Computed values

Formula & Space group & Theory & Result \\
\hline
tetragonal Mg$_3$PtAg$_2$ & P4/mmm & r²SCAN & CIELAB lightness L* 88; a* value 3; b* -1; metric chroma C*$_{ab}$ 3 \\
monoclinic CaIrZnGa & C2/m & r²SCAN & occupation n_5d per Ir atom 8.4; DOS-weighted average of E − E$_F$ over occupied Ir 5d states -2.56 eV; occupation n_3d per Zn atom 10; DOS-weighted average of E − E$_F$ over occupied Zn 3d states -7.30 eV; occupation n_4s per Ga atom 1.4; DOS-weighted average of E − E$_F$ over occupied Ga 4s states -6.75 eV \\
Fe4CoSiB2 & I4/mcm & r²SCAN & free-carrier plasma energy without interband screening 3.95 eV; solar absorptance of an opaque sample 41 %; visible light transmittance of a 10 nm film 25 %; ⟨ε$_2$^inter⟩ (800–2500 nm) 35 \\
tetragonal Ti$_2$CuZn & P4/mmm & r²SCAN & CIELAB lightness L* 77; a* value 2; b* 2; metric chroma C*$_{ab}$ 3 \\